Calculated properties

We ran r2SCAN on InCo3Sc4 [P4/mmm] and found that its stiffness coefficient c11 is 176 GPa, its stiffness coefficient c12 is 38.2 GPa, its stiffness coefficient c13 is 60.6 GPa, its stiffness coefficient c33 is 147 GPa, its stiffness coefficient c44 is 67.8 GPa and its stiffness coefficient c66 is 60.7 GPa. When Rh4MnMg3 [Pmmm] is calculated with r2SCAN, the stiffness coefficient c44 is 53.4 GPa, the stiffness coefficient c55 is 88.5 GPa and the stiffness coefficient c66 is 89.9 GPa. We ran r2SCAN on RuTm2B6 [Pbam] and found that its stiffness coefficient c11 is 494 GPa, its stiffness coefficient c12 is 65.2 GPa, its stiffness coefficient c13 is 103 GPa, its stiffness coefficient c22 is 508 GPa, its stiffness coefficient c23 is 92.5 GPa and its stiffness coefficient c33 is 437 GPa. We ran r2SCAN+U on VMn2F8 [I-42m] (remark: elastically unstable) and found that its stiffness coefficient c11 is 100 GPa, its stiffness coefficient c12 is 163 GPa, its stiffness coefficient c13 is 90.1 GPa, its stiffness coefficient c33 is 185 GPa, its stiffness coefficient c44 is 22.0 GPa and its stiffness coefficient c66 is 67.8 GPa. We ran r2SCAN+U on Ag2Co3(P2O7)2 [P-1] and found that its stiffness coefficient c45 is -3.4 GPa, its stiffness coefficient c46 is 1.1 GPa and its stiffness coefficient c56 is 8.0 GPa. When MoTa4Ti [C2/m] is calculated with r2SCAN, the stiffness coefficient c44 is 57.2 GPa, the stiffness coefficient c55 is 67.6 GPa, the stiffness coefficient c66 is 69.6 GPa, the stiffness coefficient c15 is -0.7 GPa, the stiffness coefficient c25 is -1.6 GPa and the stiffness coefficient c35 is 15.8 GPa. We ran r2SCAN on CrTi3Te6 [R-3] and found that its stiffness coefficient c15 is 4.3 GPa. When ScHf2TiP4 [P2/m] is calculated with r2SCAN, the stiffness coefficient c46 is 35.0 GPa. We ran r2SCAN on RhCaSr2O6 [P21/c] and found that its stiffness coefficient c46 is 5.3 GPa. When GaAu2Y [P63/mmc] is calculated with r2SCAN, the stiffness coefficient c11 is 161 GPa, the stiffness coefficient c12 is 96.6 GPa, the stiffness coefficient c13 is 74.4 GPa, the stiffness coefficient c33 is 168 GPa and the stiffness coefficient c44 is 40.6 GPa. When Ti4N3 [C2/m] is calculated with r2SCAN, the stiffness coefficient c11 is 426 GPa, the stiffness coefficient c12 is 96.4 GPa, the stiffness coefficient c13 is 174 GPa, the stiffness coefficient c22 is 485 GPa, the stiffness coefficient c23 is 131 GPa and the stiffness coefficient c33 is 425 GPa. We ran r2SCAN on Ru2Y2Si2C [C2/m] and found that its stiffness coefficient c44 is 75.0 GPa, its stiffness coefficient c55 is 81.8 GPa, its stiffness coefficient c66 is 103 GPa, its stiffness coefficient c15 is -20.2 GPa, its stiffness coefficient c25 is 2.6 GPa and its stiffness coefficient c35 is 25.2 GPa. When indium oxyhydroxide [Pmn21] is calculated with r2SCAN, the stiffness coefficient c44 is 101 GPa, the stiffness coefficient c55 is 54.6 GPa and the stiffness coefficient c66 is 56.6 GPa. When MnCaTe2 [P-3m1] is calculated with r2SCAN+rVV10, the stiffness coefficient c11 is 81.5 GPa, the stiffness coefficient c12 is 32.6 GPa, the stiffness coefficient c13 is 27.6 GPa, the stiffness coefficient c33 is 97.4 GPa, the stiffness coefficient c44 is 30.3 GPa and the stiffness coefficient c14 is -8.4 GPa. When C3H10Cl2N2O4 [P-1] is calculated with r2SCAN+rVV10, the stiffness coefficient c11 is 23.6 GPa, the stiffness coefficient c12 is 17.6 GPa, the stiffness coefficient c13 is 11.9 GPa, the stiffness coefficient c22 is 31.9 GPa, the stiffness coefficient c23 is 6.3 GPa and the stiffness coefficient c33 is 30.0 GPa. We ran r2SCAN on Ba3In5 [Cmcm] and found that its stiffness coefficient c11 is 60.1 GPa, its stiffness coefficient c12 is 21.2 GPa, its stiffness coefficient c13 is 20.4 GPa, its stiffness coefficient c22 is 58.7 GPa, its stiffness coefficient c23 is 13.1 GPa and its stiffness coefficient c33 is 60.3 GPa. We ran r2SCAN+U on Co2NiBaF8 [P-1] and found that its stiffness coefficient c11 is 79.3 GPa, its stiffness coefficient c12 is 46.5 GPa, its stiffness coefficient c13 is 49.5 GPa, its stiffness coefficient c22 is 92.7 GPa, its stiffness coefficient c23 is 48.2 GPa and its stiffness coefficient c33 is 91.6 GPa. When Zn5Zr4Y [P4/mmm] is calculated with r2SCAN, the stiffness coefficient c11 is 139 GPa, the stiffness coefficient c12 is 80.8 GPa, the stiffness coefficient c13 is 84.0 GPa, the stiffness coefficient c33 is 140 GPa, the stiffness coefficient c44 is 69.9 GPa and the stiffness coefficient c66 is 70.8 GPa. We ran r2SCAN on Mn2YBC [Cm] and found that its stiffness coefficient c44 is 142 GPa, its stiffness coefficient c55 is 92.6 GPa, its stiffness coefficient c66 is 103 GPa, its stiffness coefficient c15 is 2.4 GPa, its stiffness coefficient c25 is 19.2 GPa and its stiffness coefficient c35 is -6.4 GPa. When BaH2TeO2F4 [Pmn21] is calculated with r2SCAN, the stiffness coefficient c44 is 8.7 GPa, the stiffness coefficient c55 is 16.5 GPa and the stiffness coefficient c66 is 12.9 GPa. When AlTm2Si2 [Immm] is calculated with r2SCAN, the stiffness coefficient c44 is 68.6 GPa, the stiffness coefficient c55 is 92.8 GPa and the stiffness coefficient c66 is 67.2 GPa. When monoclinic silver orthovanadate is calculated with r2SCAN, the stiffness coefficient c44 is 11.5 GPa, the stiffness coefficient c55 is 14.6 GPa, the stiffness coefficient c66 is 17.8 GPa, the stiffness coefficient c15 is -0.4 GPa, the stiffness coefficient c25 is -0.4 GPa and the stiffness coefficient c35 is 5.7 GPa. When Sr2Sc2Bi2S [I4/mmm] is calculated with r2SCAN+rVV10, the stiffness coefficient c11 is 115 GPa, the stiffness coefficient c12 is 26.5 GPa, the stiffness coefficient c13 is 19.2 GPa, the stiffness coefficient c33 is 92.7 GPa, the stiffness coefficient c44 is 18.7 GPa and the stiffness coefficient c66 is 14.2 GPa. We ran r2SCAN on CsReH5P3O12 [P-1] and found that its stiffness coefficient c24 is -2.7 GPa, its stiffness coefficient c25 is -3.4 GPa, its stiffness coefficient c26 is -6.3 GPa, its stiffness coefficient c34 is -7.7 GPa, its stiffness coefficient c35 is -2.3 GPa and its stiffness coefficient c36 is 2.1 GPa. When Tb6RhBr10 [P-1] is calculated with r2SCAN+rVV10, the stiffness coefficient c11 is 49.1 GPa, the stiffness coefficient c12 is 11.1 GPa, the stiffness coefficient c13 is 9.0 GPa, the stiffness coefficient c22 is 47.9 GPa, the stiffness coefficient c23 is 15.5 GPa and the stiffness coefficient c33 is 41.7 GPa. We ran r2SCAN on VFeSi [Amm2] and found that its stiffness coefficient c11 is 223 GPa, its stiffness coefficient c12 is 153 GPa, its stiffness coefficient c13 is 144 GPa, its stiffness coefficient c22 is 310 GPa, its stiffness coefficient c23 is 98.0 GPa and its stiffness coefficient c33 is 315 GPa. We ran r2SCAN on MgFeCo2C [C2/m] and found that its stiffness coefficient c11 is 258 GPa, its stiffness coefficient c12 is 106 GPa, its stiffness coefficient c13 is 48.8 GPa, its stiffness coefficient c22 is 266 GPa, its stiffness coefficient c23 is 63.6 GPa and its stiffness coefficient c33 is 307 GPa. We ran r2SCAN on CaAg2MgF6 [P21/c] and found that its stiffness coefficient c11 is 116 GPa, its stiffness coefficient c12 is 71.4 GPa, its stiffness coefficient c13 is 62.7 GPa, its stiffness coefficient c22 is 116 GPa, its stiffness coefficient c23 is 55.6 GPa and its stiffness coefficient c33 is 124 GPa. When CuFe4Mo [F-43m] is calculated with r2SCAN, the stiffness coefficient c11 is 282 GPa, the stiffness coefficient c12 is 121 GPa and the stiffness coefficient c44 is 123 GPa. We ran r2SCAN on Zn6MgSc [Amm2] and found that its stiffness coefficient c11 is 163 GPa, its stiffness coefficient c12 is 60.9 GPa, its stiffness coefficient c13 is 38.9 GPa, its stiffness coefficient c22 is 114 GPa, its stiffness coefficient c23 is 54.9 GPa and its stiffness coefficient c33 is 130 GPa. When K3SiS3 [C2/m] is calculated with r2SCAN+rVV10, the stiffness coefficient c11 is 54.1 GPa, the stiffness coefficient c12 is 13.2 GPa, the stiffness coefficient c13 is 18.3 GPa, the stiffness coefficient c22 is 42.6 GPa, the stiffness coefficient c23 is 17.2 GPa and the stiffness coefficient c33 is 47.8 GPa. We ran r2SCAN+U+rVV10 on molybdenum tetrafluoride [P1] and found that its stiffness coefficient c45 is -0.3 GPa, its stiffness coefficient c46 is 0.7 GPa and its stiffness coefficient c56 is 0.1 GPa.